First-principles data

Formula  System  Method  Remark  Result
α-cristobalite SiO2(101) with 4.9 ≡Si-OH per nm² (one OH per surface Si bearing it)  etch step (*O)SiF3 + H2O(g) → *OH + SiF3(OH)(g) (H2O breaking the last Si-O back bond; once the site has reacted with 2 HF), 1.63 nm^2 surface supercell  RPBE//r2SCAN+rVV10  r2SCAN+rVV10 missed its lab check on barriers  E_a from the adsorbed state 1.41 eV; TS energy relative to separated reactants 1.15 eV; reverse reaction barrier with the products still adsorbed 1.36 eV
clean Si(001)-(2×1) surface  reaction GeH3SiH3(g) → GeH2SiH3* + H* (dissociative adsorption) at the two atoms of one dimer (bare Si and bare Si), slab area 2.36 nm² per cell  rev-vdW-DF2//r2SCAN+rVV10  r2SCAN+rVV10 missed its lab check on barriers  activation energy E_a measured from the adsorbed state 0.31 eV; E_TS relative to the separated reactants -0.41 eV; barrier ΔE‡ to the back reaction 2.08 eV; overall activation energy (maximum energy increase from any state to any later state) 0.31 eV